Calculated properties

Within PBEsol, Be2CdS2Se (space group Cmc21, no. 36) is found to have a static relative permittivity of 9.5.